Crystal	Symmetry	Case	Method	Remark	Result	measured
HgZnO2	P3m1	(11-20) surface, 6.8 Å film	DFT-PBE	-	calculated smallest valence-to-conduction band gap at the same k-point 1.251 eV	-
rhombohedral TiSn2Se6	R-3, no. 148	neutral antisite titanium on the tin sublattice, 36-atom cell	optB88-vdW	-	electronic density of states near the Fermi level (within about 0.4 eV) 0.417 states/eV per atom	-
B20 CoGe	P2_13, no. 198	neutral germanium monovacancy, 32-atom cell	DFT-PBEsol	doubtful: the moment doesn't fit the electron count, so bands are partly filled on this k-mesh	net μ_spin per cell 4.697 Bohr magnetons; max. atomic spin moment m_s 0.553 Bohr magnetons	-
4H-SnS2	-	2D sheet, 1 layer	PBE+D3(BJ)	-	energy of cleavage 0.31 J/m2	-
3R-MoSe2	R3m, no. 160	2D sheet, 1 layer	HSE06@PBE	-	E_vac − E_CBM 3.34 eV	-
rhombohedral AgGaSbCl	R3m, no. 160	neutral silver monovacancy, 28-atom cell	DFT-PBE	-	calculated largest energy gap near the Fermi level 0.532 eV; calculated E_LUMO − E_HOMO 0.000 eV	-
Cd8Zn3HgS2Se10	P1	-	DFT-PBE	-	enthalpy of formation -0.61 eV/atom	-
(010)-oriented orthorhombic CoFe surface	Cmmm, no. 65	6.1 Å film	DFT-PBE	-	calculated bandgap 0.00 eV	bulk CoFe (phase not stated): band gap = 0 eV (metallic, no gap)